r2SCAN+rVV10 run on C₁₄H₁₅BrN₂O (P2₁, No. 4) finished: distance to the next valence band = 0.00 eV
r²SCAN run on Zn₂In₂O₅ (P6₃/mmc, No. 194) finished: distance to the next valence band = 0.00 eV
r2SCAN+rVV10 run on SnSiO₃ (R3̄, No. 148) finished: distance to the next valence band = 2.61 eV
r²SCAN run on BaSr₂UO₆ (Pc, No. 7) finished: distance to the next valence band = 0.00 eV
r2SCAN+rVV10 run on C15H13Cl2NOS (P-1) finished: distance to the next valence band = 0.00 eV
r²SCAN run on KScSeS (R3m, No. 160) finished: distance to the next valence band = 0.00 eV
r2SCAN+rVV10 run on K₃PmBi₂Se₆ (C2/m, No. 12) finished: distance to the next valence band = 0.14 eV
r2SCAN+rVV10 run on FrAl(NH2)4 (P4/n) finished: distance to the next valence band = 0.00 eV
r²SCAN run on VOF₃ (P4₁, No. 76) finished: distance to the next valence band = 0.02 eV
r2SCAN+rVV10 run on C₅H₁₂Cl₂N₄OZn (P1̄, No. 2) finished: distance to the next valence band = 0.01 eV
r2SCAN+rVV10 run on C₇H₁₃CoN₁₂ (P1̄, No. 2) finished: distance to the next valence band = 0.06 eV
r²SCAN run on CaGe3Se4 (Pm) finished: distance to the next valence band = 0.42 eV
r²SCAN run on SmSbO4 (P21/c) finished: distance to the next valence band = 0.00 eV
r2SCAN+rVV10 run on MoH₅C₉O₃F₃ (P1, No. 1) finished: distance to the next valence band = 0.17 eV
r2SCAN+rVV10 run on MgSn₅Te₆ (C2/m, No. 12) finished: distance to the next valence band = 0.10 eV
r2SCAN+rVV10 run on CsCd₂Cl₅ (Cmcm, No. 63) finished: distance to the next valence band = 0.15 eV
r²SCAN run on Na₂Mg₃(SO₄)₃(OH)₂·4H₂O (Cmc2₁, No. 36) finished: distance to the next valence band = 0.00 eV
r²SCAN run on CsTl₂InF₆ (R3̄m, No. 166) finished: distance to the next valence band = 0.00 eV
r²SCAN run on Ag2PdF4 (I4/mmm) finished: distance to the next valence band = 0.01 eV
r²SCAN run on Li₇Ba₂CuN₄ (Imm2, No. 44) finished: distance to the next valence band = 0.05 eV
r2SCAN+rVV10 run on Sc₂Te₃ (Fdd2, No. 43) finished: distance to the next valence band = 0.02 eV
r2SCAN+rVV10 run on CsRbMgBr4 (P21/m) finished: distance to the next valence band = 0.00 eV
r²SCAN run on ScIn₃S₆ (P2₁/m, No. 11) finished: distance to the next valence band = 0.15 eV
r2SCAN+rVV10 run on Rb₂HfBr₂F₄ (I4/mmm, No. 139) finished: distance to the next valence band = 0.00 eV